Formula	Space group	Method	E_hull (compound itself excluded from the hull) [meV atom⁻¹]
IrAlSi	#41	r2SCAN	-95